First-principles data

[ωB97M-V//r²SCAN+rVV10] α-cristobalite SiO2(101) slab with a surface concentration of 4.9 F atoms per nm², etch step (*O)SiF3 + *Si-F → *O-*Si + SiF4(g) (SiF4 leaving, with a neighbour's F; once the site has reacted with 2 HF), 1.63 nm² cell (remark: not checked against measurements): ΔE_rxn before desorption of the products = 2.62 eV
[HSE06 on r²SCAN geometries] amorphous InGaZnO4 of low density (4.75 g/cm³), O atom (bonded to 3 In; 2.03 Å from the defect) at interstitial H (charge +1; as a hydroxyl; nearest metals Ga at 2.5 Å, In at 2.8 Å, In at 2.9 Å, In at 3.0 Å and In at 3.0 Å) (remark: such values missed their lab check; a learned potential made the glass; includes a lasting rearrangement of the glass): ¹⁷O quadrupolar coupling constant C_Q = 3.97 MHz
[ωB97X-D3(BJ)] gaseous SnCl3(NEtMe)⁺, doublet, cation of: trichloro(ethylmethylamido)tin (remark: the ion is at best metastable): ZPE = 3.099 eV
[DFT-PBEsol] cubic W (Im-3m), B_i at the pure edge dislocation, b = (1/2)⟨111⟩,, Burgers vector 1/2⟨111⟩, line along ⟨112⟩, glide plane (110), one defect per 7.7 Å of line (remark: the same calculation in r2SCAN missed its lab check): defect–dislocation binding energy, positive for attraction = 2.81 eV
[rev-vdW-DF2] reaction Ru(EtCp)* + O* → Ru* + cyclo[C(CH2CH3)(O)CHCHCHCH]* on Ru(10-15) (remark: the saddle is only one stage's, and another may be higher; the barrier may be far too high, as the path may not begin at the reactant's lowest pose; DFT didn't follow the whole path): transition-state Ru–C bond length for the bond being broken = 3.28 Å, C–O distance in the transition state, forming bond = 1.41 Å, magnitude of the imaginary vibrational wavenumber at the saddle point, slab kept rigid = 59 cm-1, net adsorbate charge at the transition state from Bader analysis = -0.79 e, ΔZPE‡ (forward) = 0.01 eV
[PBEsol + transition-state theory with r²SCAN vibrations] the Mo adatom on Mo/Si-terminated A15 Mo3Si(211), ideal cut, lowest-energy termination (remark: the same calculation in r2SCAN missed its lab check on pure metals' adatoms; this ideal face wouldn't be stable in equilibrium): lg D_defect (D in cm²/s, 300 °C, ⊥ [01-1]) = -15.5, log10(δD_s / cm³ s⁻¹) at 100 °C across [01-1], stoichiometric crystal = -41.9, log10(δD_s / cm³ s⁻¹) at 300 °C across [01-1], stoichiometric crystal = -30.8, log10(δD_s / cm³ s⁻¹) at 400 °C across [01-1], stoichiometric crystal = -27.7
[harmonic transition-state theory on optB88-vdW//rev-vdW-DF2] reaction of Si2H6* with Cl* to form SiH3SiH2* and HCl* on Si-terminated C49-TiSi2(021) (cell with a < c < b) (remark: the same calculation in rev-vdW-DF2 missed its lab check on barriers; DFT didn't follow the whole path): log10(kf/s⁻¹) at 200 °C, per site at unit coverages = 3.2, log10(kf/s⁻¹) at 300 °C, per site at unit coverages = 4.9, log10(kf/s⁻¹) at 400 °C, per site at unit coverages = 6.1, common logarithm of the rate constant of the back reaction in s⁻¹ per site, at 300 °C and unit coverages = 10.1
[RPBE + defect scattering theory] tetragonal Al3V (I4/mmm), interstitial oxygen (O_i), D022 structure (remark: not checked against measurements; only the initial slope, as a whole at.% may add far less): direction-averaged residual resistivity per atomic percent in the dilute limit = 32.7 μΩ cm per at.%
[r²SCAN+rVV10//rev-vdW-DF2] dissociation of CH3Cl* into CH3* and Cl* on N-terminated ε-TaN(10-11) (remark: not checked against measurements): ΔE_rxn (species adsorbed separately) = -2.76 eV
[scalar-relativistic r²SCAN] an isolated pair of neutral Ti and Co atoms, lowest electronic state found, the interaction energy over the bare nuclei's repulsion (remark: not checked against measurements): interatomic screening function at 0.5 Å separation = 0.0622, interatomic screening function at 0.6 Å separation = 0.0376, interatomic screening function at 0.7 Å separation = 0.0232
[HSE06 at r²SCAN's lattice] wurtzite GaN (P63mc), F on N's site, charge +2, C3v symmetry, atom: the defect's F, with 4 Ga as neighbours: Einstein wavenumber ν̃_E in the stiffest direction with the remaining atoms held fixed (supercell of 72 sites, one k-point) = 229 cm-1
[HSE06 on r²SCAN geometries] amorphous phase of In-Ga-Zn-O with 2:1:1 cation stoichiometry, In atom (bonded to 4 O and 1 H; to 5 O without the defect; 2.21 Å from the defect) at an O vacancy holding one H (charge +1; as H on metal; the missing O was bonded to 1 In, 1 Ga and 1 Zn; nearest metals Ga at 1.8 Å, In at 2.3 Å, Zn at 2.6 Å, Ga at 3.3 Å and Zn at 3.5 Å) (remark: such values missed their lab check, which had only other elements; a learned potential made the glass): ¹¹⁵In quadrupolar coupling constant C_Q = 341 MHz